## Cl_O in a-InGaZnO4 (cooling rate 270 K/ps), at an O site originally bonded to Ga at 1.84 Å, Zn at 2.05 Å, In at 2.14 Å, Zn at 2.18 Å
DD-PBE0 results
remark: a learned potential made the glass; not checked against measurements; one site in one model; includes a lasting rearrangement of the glass
Fermi level, counted upwards from the conduction band minimum, at which the ion takes two electrons and parts into a neutral O vacancy and a distant ion (charge +1): -0.07 eV